First-principles data

Compound & Theory & Remark & Result \\
\hline
AuSn4(010) [Ccce] on GaP(110) [F-43m] & r2SCAN+rVV10 & this method failed a lab check: work of separation & work per unit area to separate the interface into two free surfaces 0.79 J/m^2 \\
Fm-3m HfN(100) on R-3m NaYS2(10-11) & r2SCAN+rVV10 & this method failed a lab check: work of separation & work per unit area to separate the interface into two free surfaces 0.84 J/m^2 \\
CaS(100) [Fm-3m] on Co3O4(100) [Fd-3m] & r2SCAN+rVV10 & - & work per unit area to separate the interface into two free surfaces 1.74 J/m^2; shortest nearest-neighbour distance across the interface 2.23 Å; interface dipole -1.57 eV \\
PbBrF(001) [P4/nmm] on As2Te3(100) [C2/m] & r2SCAN+rVV10 & - & work per unit area to separate the interface into two free surfaces 0.20 J/m^2; shortest nearest-neighbour distance across the interface 3.64 Å; interface dipole 0.04 eV \\
Er(0001) [P63/mmc] on LaH2(111) [Fm-3m] & r2SCAN+rVV10 & - & work per unit area to separate the interface into two free surfaces 1.65 J/m^2; shortest nearest-neighbour distance across the interface 2.22 Å; contact potential 0.85 eV \\
Ir(111) on Li2SiO3(100) (lithium metasilicate structure) & r2SCAN+rVV10 & this method failed a lab check: a work of adhesion's change between two substrates & reversible work per unit area to separate the interface into two free surfaces 0.57 J/m^2; work of adhesion Wad (at most 2γ_metal) 0.57 J/m^2; equilibrium wetting angle θeq 144 deg \\
Ta2C(10-10) [P-3m1] on RuSi(100) [P213] & r2SCAN+rVV10 & this method failed a lab check: work of separation & work per unit area to separate the interface into two free surfaces 4.77 J/m^2 \\
Nb(110) [Im-3m] on RbBr(100) [Fm-3m] & r2SCAN+rVV10 & this method failed a lab check: work of separation & work per unit area to separate the interface into two free surfaces 0.46 J/m^2 \\
Pnma Na2S5(110) on P63/mmc InGaO3(0001) & r2SCAN+rVV10 & - & work per unit area to separate the interface into two free surfaces 0.59 J/m^2; shortest nearest-neighbour distance across the interface 2.27 Å; interface dipole -0.24 eV \\
InSb(110) [F-43m] on TlBr(110) [Pm-3m] & r2SCAN+rVV10 & - & work per unit area to separate the interface into two free surfaces 0.32 J/m^2; shortest nearest-neighbour distance across the interface 2.77 Å; interface dipole 0.37 eV \\
P63/mmc C(0001) on Fm-3m InTe(111) & r2SCAN+rVV10 & - & work per unit area to separate the interface into two free surfaces 0.28 J/m^2; shortest nearest-neighbour distance across the interface 3.63 Å; contact potential -0.78 eV \\
I4/mmm Ba2ZnN2(110) on P2/c ScNbO4(010) & r2SCAN+rVV10 & - & work per unit area to separate the interface into two free surfaces 1.17 J/m^2; shortest nearest-neighbour distance across the interface 2.13 Å; interface dipole -1.78 eV \\
MgO2H2(0001) [P-3m1] on Sb2Te3(0001) [R-3m] & r2SCAN+rVV10 & - & work per unit area to separate the interface into two free surfaces 0.22 J/m^2; shortest nearest-neighbour distance across the interface 2.61 Å; interface dipole -0.20 eV \\
TiAl3(001) [I4/mmm] on Yb(100) [Fm-3m] & r2SCAN+rVV10 & - & work per unit area to separate the interface into two free surfaces 2.04 J/m^2; shortest nearest-neighbour distance across the interface 3.21 Å \\
W(110) on a LaAlO3(11−20) (rhombohedral perovskite structure) substrate & r2SCAN+rVV10 & this method failed a lab check: a work of adhesion's change between two substrates & reversible work per unit area to separate the interface into two free surfaces 1.76 J/m^2; work of adhesion Wad (at most 2γ_metal) 1.76 J/m^2; equilibrium wetting angle θeq 123 deg \\
F-43m ErNiSb(100) on Fm-3m BaS(100) & r2SCAN+rVV10 & - & work per unit area to separate the interface into two free surfaces 1.37 J/m^2; shortest nearest-neighbour distance across the interface 2.52 Å; interface dipole 1.94 eV \\
HfZrO4(101) [P-1] [baddeleyite (-101)] on Ag2BaS2(10-11) [P-3m1] & r2SCAN+rVV10 & - & work per unit area to separate the interface into two free surfaces 0.87 J/m^2; shortest nearest-neighbour distance across the interface 2.42 Å; interface dipole 0.96 eV \\
CaMg2As2(0001) [P-3m1] on GaSb(111)A [F-43m] & r2SCAN+rVV10 & - & work per unit area to separate the interface into two free surfaces 1.01 J/m^2; shortest nearest-neighbour distance across the interface 2.57 Å; interface dipole -1.02 eV \\
Ag(100) [Fm-3m] on BaHfN2(001) [P4/nmm] & r2SCAN+rVV10 & this method failed a lab check: work of separation & work per unit area to separate the interface into two free surfaces 0.86 J/m^2 \\
Pt2Si3(0001) [P63/mmc] on Al2O3(100) [C2/m] & r2SCAN+rVV10 & this method failed a lab check: work of separation & work per unit area to separate the interface into two free surfaces 0.60 J/m^2 \\
Ni(001) on Pd2Si(11−21) (Fe2P structure) & r2SCAN+rVV10 & this method failed its lab check & reversible work per unit area to separate the interface into two free surfaces 4.00 J/m^2; work of adhesion Wad (at most 2γ_metal) 4.00 J/m^2; equilibrium wetting angle θeq 68 deg \\
Zr3AlN(001) [Cmcm] on Ta2Ni(211) [I4/mcm] & r2SCAN+rVV10 & - & work per unit area to separate the interface into two free surfaces 4.39 J/m^2; shortest nearest-neighbour distance across the interface 2.34 Å; contact potential -0.29 eV \\
RbSmSe2(10-14) [R-3m] on Li3NbO4(110) [I-43m] & r2SCAN+rVV10 & - & work per unit area to separate the interface into two free surfaces 0.61 J/m^2; shortest nearest-neighbour distance across the interface 2.33 Å; interface dipole 0.11 eV \\
HoS(100) [Fm-3m] on Sb2S3(100) [Pnma] & r2SCAN+rVV10 & this method failed a lab check: work of separation & work per unit area to separate the interface into two free surfaces 1.04 J/m^2 \\
PtGe(001) [Pnma] on Ir2P(100) [Fm-3m] & r2SCAN+rVV10 & - & work per unit area to separate the interface into two free surfaces 3.45 J/m^2; shortest nearest-neighbour distance across the interface 2.39 Å; contact potential -0.36 eV \\
Pm-3m HfRu(100) on P-421m BaSe3(001) & r2SCAN+rVV10 & this method failed a lab check: work of separation & work per unit area to separate the interface into two free surfaces 3.25 J/m^2 \\
AlF3(10-14) [R-3c] on SrTiO3(110) [Pm-3m] & r2SCAN+rVV10 & - & work per unit area to separate the interface into two free surfaces 1.76 J/m^2; shortest nearest-neighbour distance across the interface 1.81 Å; interface dipole 3.88 eV \\
BaCO3(101) [Pnma] on ZrSe3(001) [P21/m] & r2SCAN+rVV10 & - & work per unit area to separate the interface into two free surfaces 0.25 J/m^2; shortest nearest-neighbour distance across the interface 3.30 Å; interface dipole -0.08 eV \\
Pd2Si(10-10) [P-62m] on LuN(100) [Fm-3m] & r2SCAN+rVV10 & this method failed a lab check: work of separation & work per unit area to separate the interface into two free surfaces 2.60 J/m^2 \\
Sc(0001) on LiF(001) (rock salt structure) & r2SCAN+rVV10 & this method failed a lab check: a work of adhesion's change between two substrates & reversible work per unit area to separate the interface into two free surfaces 0.45 J/m^2; work of adhesion Wad (at most 2γ_metal) 0.45 J/m^2; equilibrium wetting angle θeq 134 deg \\
Cm ScAl3N4(010) [wurtzite (11-20)] on P63/mmc Al5C3N(0001) & r2SCAN+rVV10 & - & work per unit area to separate the interface into two free surfaces 1.49 J/m^2; shortest nearest-neighbour distance across the interface 1.90 Å; interface dipole 0.13 eV \\
Pb(001) on a Mo2N(001) (anti-anatase structure) substrate & r2SCAN+rVV10 & - & reversible work per unit area to separate the interface into two free surfaces 1.77 J/m^2; work of adhesion Wad (at most 2γ_metal) 0.93 J/m^2; equilibrium wetting angle θeq 0 deg; separation between the metal and substrate slabs 2.37 Å \\